r²SCAN+U run on Ba2Co(BO3)2 (C2/m) finished: formation energy = -2.75 eV/atom